formula & case & functional & remark & result \\
\hline
reaction CH4* → CH3* + H* on Si-terminated IrSi(011) (axes b < a < c) precovered with 8.9 CH3 per nm² & surface cell area 1.57 nm² & harmonic transition-state theory on rev-vdW-DF2 & this method missed its lab check on clean surfaces' barriers; the layer has a lower arrangement that the search missed; counts from the reactant's rearranged layer; the top may be too high, as its layer is in a higher form than the reactant's & 300 °C reverse rate constant per site at unit coverages, log10(k/s⁻¹) 1.2; base-10 logarithm of the reaction probability per incident gas molecule at 300 °C, if not blocked by the layer -18.2 \\
reaction SiH2Cl2* → SiHCl2* + H* on Ru/Si-terminated CsCl-type RuSi(110) precovered with 7.2 Cl per nm² & surface cell area 0.97 nm² & harmonic transition-state theory on optB88-vdW//rev-vdW-DF2 & the same calculation in rev-vdW-DF2 missed its lab check on clean surfaces' barriers; the layer rearranges into a higher form than its reference, and a lower one may exist; an adsorbed state may be short-lived; the surface itself rearranges & 300 °C reverse rate constant per site at unit coverages, log10(k/s⁻¹) 11.4 \\
the reaction SiH4* → SiH3* + H* on Rh(111) precovered with 2.5 Me-amd per nm² & 1.57 nm² cell, Me-amd: N,N'-dimethylacetamidinate & harmonic transition-state theory on RPBE//rev-vdW-DF2 & a bond is so stretched that an adsorbate may be little more than its pieces; the path may rise further; only an estimate, as no saddle converged & 300 °C reverse rate constant per site at unit coverages, log10(k/s⁻¹) -7.6 \\
the reaction Ir(MeCp)(chd)* + H* → Ir(chd)* + MeCpH* on Ir(100) & MeCpH: 1-methylcyclopentadiene, chd: 1,3-cyclohexadiene & harmonic transition-state theory on r2SCAN+rVV10//rev-vdW-DF2 & the same calculation in rev-vdW-DF2 missed its lab check on barriers; the saddle is only one stage's, and another may be higher; the barrier may be far too high, as the path may not begin at the reactant's lowest pose; DFT didn't follow the whole path & 300 °C reverse rate constant per site at unit coverages, log10(k/s⁻¹) -1.2 \\
bond cleavage in Ta(CH3)2(NH3)Cl2* yielding Ta(CH3)2(NH2)Cl2* + H* on ε-TaN(10-11) terminated by N atoms & - & harmonic transition-state theory on r2SCAN+rVV10//rev-vdW-DF2 & the same calculation in rev-vdW-DF2 missed its lab check on barriers; a bond is so stretched that an adsorbate may be little more than its pieces; further bonds break past the saddle & 300 °C reverse rate constant per site at unit coverages, log10(k/s⁻¹) -6.5 \\
reaction Si3H8* → SiH3SiH2SiH2* + H* on Si-terminated NbSi2(10-12) precovered with 7.8 CH3 per nm² & surface cell area 1.53 nm² & harmonic transition-state theory on RPBE//rev-vdW-DF2 & the surface itself rearranges; an adsorbed state may be short-lived; may include a further rebuilding of the surface; getting through the layer probably has a higher barrier & 300 °C reverse rate constant per site at unit coverages, log10(k/s⁻¹) 10.3 \\
reaction HCOOH* → CHOH* + O* on Ru(0001) precovered with 1.3 DMPD per nm² & 1.59 nm² cell, dmpd: 2,4-dimethylpentadienyl & harmonic transition-state theory on optB88-vdW//rev-vdW-DF2 & the same calculation in rev-vdW-DF2 missed its lab check on clean surfaces' barriers; an adsorbed state may be short-lived & 300 °C reverse rate constant per site at unit coverages, log10(k/s⁻¹) 4.5 \\
Mo(NH3)(PF3)* decomposition to Mo(NH2)(PF3)* + H* over Mo/N-terminated β-Mo2N(001) & - & harmonic transition-state theory on rev-vdW-DF2 & this method missed its lab check on barriers & 300 °C reverse rate constant per site at unit coverages, log10(k/s⁻¹) -3.5 \\